Simulation summary

compound & method & remark & result \\
\hline
PtSSe/MoTe2 bilayer & HSE06 with r²SCAN's spin-orbit shift & - & calculated lower sheet's gap 1.367 eV; calculated upper sheet's gap 2.111 eV \\
TaPd3 on top of GaN(0001) & r²SCAN with HSE06 band edges & this method failed its lab check & electron barrier 0.92 eV; hole barrier 2.23 eV \\
tetragonal BaHfN2(001)/half-Heusler ThNiSn(100) interface & r²SCAN+rVV10 with HSE06 band edges & - & valence offset (film less substrate) -0.95 eV; conduction offset (film less substrate) 0.96 eV \\
TiSi on top of Si(111), with interfacial Sb & r²SCAN with HSE06 band edges & this method failed its lab check & electron barrier 0.20 eV; hole barrier 0.91 eV \\